{"formula": "anticotunnite magnesium germanide", "xc": "TASK", "DOS near EF (about ±0.4 eV) [states/eV per atom]": 0.062}